First-principles data

r²SCAN ΔSCF on HSE06 geometries predicts that a Si atom (bonded to 1 H at 1.68 Å and 4 Si at 2.35 to 2.51 Å; bonded to the added H; 7.8 Å into the Si from the other interface) at interstitial H (charge -1; 8.8 Å into the Si from the interface) in a stack of SiO2/Si(001) at 1.5% biaxial tensile strain (remark: atoms' shifts narrowly missed their lab check; one small model of the interface; the frozen core made Si's shifts 12% too large in test molecules) has a Si 2p binding energy minus its mean over interior atoms of the silicon without the defect of -0.48 eV.
r²SCAN ΔSCF on HSE06 geometries gives a Si atom (bonded to 4 O at 1.58 to 1.81 Å; 2.4 Å from the defect's centre; 4.5 Å into the amorphous SiO2 from the interface) at an O vacancy (charge +2; 2.9 Å into the amorphous SiO2 from the interface) in a stack of Al2O3 on SiO2 (both amorphous) (remark: atoms' shifts narrowly missed their lab check; one small model of the interface; the frozen core made Si's shifts 12% too large in test molecules) a Si 2p CLS vs. mean BE inside defect-free a-SiO2 of 2.59 eV.
HSE06 ΔSCF predicts that a Si atom (bonded to 1 O at 1.64 Å, 2 Si at 2.33 to 2.35 Å and 1 Ge at 2.39 Å; bonded to the added O; 1.0 Å into the Si0.75Ge0.25 from the interface) at a Si dangling bond (backed by two Si and one Ge, a model of the Pb1 centre) with added OH (charge 0; 0.2 Å into the amorphous SiO2 from the interface) in a stack of Si0.75Ge0.25(001)/SiO2 heterostructure with the Si0.75Ge0.25 epitaxially strained to Si (remark: atoms' shifts narrowly missed their lab check; one small model of the interface; the alloy is an ordered stand-in; the frozen core made Si's shifts 12% too large in test molecules) has a Si 2p XPS peak shift towards higher binding energy from the mean peak position inside defect-free Si0.75Ge0.25 of 0.65 eV.
PBEsol ΔSCF on r²SCAN geometries gives the Si–O complex (Si_C–O_i) in 4H-silicon carbide (P63mc, hexagonal) (4H polytype, charge -2, on the C site with 4 Si at 1.88 to 1.90 Å, atom: Si with 4 Si at 2.13 to 2.16 Å and 1 O at 2.21 Å, part of the defect) (remark: such values missed their lab check; the frozen core may make Si's shifts 10 to 20% too large) a Si 2p core-level binding energy shift relative to the average over Si sites in the perfect crystal of -3.68 eV.
r²SCAN ΔSCF on HSE06 geometries predicts that a Si atom (bonded to 3 O at 1.56 to 1.66 Å and 1 F at 1.66 Å; bonded to the added F; 0.6 Å into the amorphous HfO2 from the SiO2/HfO2 interface nearest the channel's upper face) at an O vacancy with added F (charge +1; at the SiO2/HfO2 interface nearest the channel's upper face) in a stack of La-doped HfO2/SiO2/Si(001) (remark: atoms' shifts narrowly missed their lab check; one small model of the interface; a final state kept from drawing electrons into an empty level; the frozen core made Si's shifts 12% too large in test molecules) has an EB(Si 2p, with defect) − EB(Si 2p, same atom without defect) of 1.43 eV.
PBEsol ΔSCF on HSE06 geometries predicts that a Si atom (bonded to 3 O at 1.68 to 1.71 Å and 1 Hf at 2.86 Å; 1.3 Å from the defect's centre; 0.6 Å into the amorphous SiO2 from the interface) at an O vacancy (charge -1; spin moment 1 μB; 0.6 Å into the amorphous SiO2 from the interface) in a stack of interface model of monoclinic HfO2(001) on a-SiO2 (remark: atoms' shifts narrowly missed their lab check; one small model of the interface; the mean of any spin-split line; the frozen core made Si's shifts 12% too large in test molecules) has an EB(Si 2p, with defect) − EB(Si 2p, same atom without defect) of -1.63 eV.
PBEsol ΔSCF on HSE06 geometries predicts that a Si atom (bonded to 4 N at 1.71 to 1.84 Å; 3.1 Å from the defect's centre; 6.9 Å into the amorphous Si3N4 from the other interface) at an N vacancy (charge -2; spin moment 1 μB; 4.6 Å into the amorphous Si3N4 from the interface) in a stack of SiO2-on-Si3N4 structure (remark: atoms' shifts narrowly missed their lab check; one small model of the interface; the mean of any spin-split line; atoms move off their sites; the frozen core made Si's shifts 12% too large in test molecules) has an EB(Si 2p, with defect) − EB(Si 2p, same atom without defect) of -1.25 eV.
r²SCAN ΔSCF predicts that the Si–Sr complex (Si_Hf–Sr_Hf) in m-hafnium oxide (charge -2, atom: Si with 4 O at 1.62 to 1.71 Å, part of the defect) (remark: such values missed their lab check; the frozen core may make Si's shifts 10 to 20% too large) has a Si 2p XPS chemical shift vs. Si on the Hf site (q = 0) of -0.67 eV, a Si 2p initial-state CLS vs. Si_Hf (q = 0) of -0.73 eV and a final-state screening term in ΔEB(Si 2p) relative to Si_Hf(q = 0) of 0.06 eV.
PBEsol ΔSCF on HSE06 geometries predicts that a Si atom (bonded to 4 N at 1.70 to 1.84 Å; 1.9 Å from the defect's centre; 3.6 Å into the amorphous Si2N2O from the other interface) at an N vacancy (charge +1; 4.6 Å into the amorphous Si2N2O from the interface) in a stack of Si2N2O/Si(001) (remark: atoms' shifts narrowly missed their lab check; one small model of the interface; the frozen core made Si's shifts 12% too large in test molecules) has an EB(Si 2p, with defect) − EB(Si 2p, same atom without defect) of 0.34 eV, a Si 2p initial-state shift referenced to the same atom without the defect of 0.46 eV and a final-state term of ΔEB(Si 2p) relative to the same atom in the defect-free model of -0.12 eV.
HSE06 ΔSCF gives a Si atom (bonded to 2 O at 1.62 to 1.74 Å and 2 C at 1.86 to 1.88 Å; 1.9 Å from the defect's centre; 0.7 Å into the 4H-SiC from the interface) at a C vacancy (charge 0; 0.8 Å into the 4H-SiC from the interface) in a stack of SiO2 on a 4H-SiC(11-20) substrate (remark: atoms' shifts narrowly missed their lab check; one small model of the interface; atoms move off their sites; the frozen core made Si's shifts 12% too large in test molecules) an EB(Si 2p, with defect) − EB(Si 2p, same atom without defect) of 0.92 eV.
r²SCAN ΔSCF predicts that a Si atom (bonded to 1 H at 1.50 Å and 3 O at 1.60 to 1.71 Å; bonded to the added H; 2.6 Å into the amorphous SiO2 from the electrode's outer plane) at H on O's site (2.0 Å into the amorphous SiO2 from the electrode's outer plane) in a stack of amorphous SiO2 between TiN(001) electrodes with 1.7 more O per nm² (remark: atoms' shifts narrowly missed their lab check; one small model of the interface; the shift's zero is unsure by a few tenths of an eV; the frozen core made Si's shifts 12% too large in test molecules) has a Si 2p core-level shift (CLS) referenced to the average binding energy 3 to 5.5 Å from the metal in amorphous SiO2 with the defect absent of -0.80 eV.
PBEsol ΔSCF on HSE06 geometries predicts that a Si atom (bonded to 3 O at 1.59 to 1.85 Å and 1 Ga at 2.51 Å; 1.8 Å from the defect's centre; 0.9 Å into the amorphous SiO2 from the interface) at an N vacancy (charge +1; 0.6 Å into the GaN from the interface) in a stack of SiO2 film on the GaN(1-100) substrate (remark: atoms' shifts narrowly missed their lab check; one small model of the interface; atoms move off their sites; the frozen core made Si's shifts 12% too large in test molecules) has a Si 2p CLS vs. mean BE inside defect-free a-SiO2 of -0.03 eV, a Si 2p initial-state shift with respect to the average binding energy in the interior of the amorphous SiO2 without the defect of 1.09 eV and a core-hole screening part of the silicon 2p XPS peak shift from the mean position inside the defect-free amorphous SiO2 layer of -1.12 eV.
r²SCAN ΔSCF gives the Be–Si complex (Be_Ga–Si_Ga) in alpha-gallium nitride (charge 0, atom: Si with 4 N at 1.75 to 1.81 Å, part of the defect) (remark: such values missed their lab check; the frozen core may make Si's shifts 10 to 20% too large) a Si 2p XPS chemical shift vs. Si on the Ga site (q = +1) of -0.52 eV, a Si 2p initial-state CLS vs. Si_Ga (q = +1) of -0.53 eV and a final-state screening term in ΔEB(Si 2p) relative to Si_Ga(q = +1) of 0.01 eV.
HSE06 ΔSCF gives a Si atom (bonded to 2 N at 1.76 to 1.79 Å and 2 Si at 2.32 to 2.52 Å; 1.1 Å from the defect's centre; 2.4 Å into the amorphous Si3N4 from the interface) at an N vacancy (charge -1; 2.2 Å into the amorphous Si3N4 from the interface) in a stack of Si3N4/Si(111) (remark: atoms' shifts narrowly missed their lab check; one small model of the interface; the frozen core made Si's shifts 12% too large in test molecules) an EB(Si 2p, with defect) − EB(Si 2p, same atom without defect) of -1.27 eV.
r²SCAN ΔSCF on HSE06 geometries gives a Si atom (bonded to 1 O at 1.66 Å, 2 Ge at 2.35 to 2.36 Å and 1 Si at 2.42 Å; bonded to the added O; 0.7 Å into the Si0.75Ge0.25 from the Si0.75Ge0.25/SiO2 interface at the channel's lower face) at a Si dangling bond (backed by two Ge and one Si) with added OH (charge 0; 0.3 Å into the amorphous SiO2 from the Si0.75Ge0.25/SiO2 interface at the channel's lower face) in a stack of HfO2/SiO2/Si0.75Ge0.25(001) (channel strained to Si) (remark: atoms' shifts narrowly missed their lab check; one small model of the interface; the alloy is an ordered stand-in; the frozen core made Si's shifts 12% too large in test molecules) a Si 2p XPS peak shift towards higher binding energy from the mean peak position inside defect-free Si0.75Ge0.25 of 0.81 eV.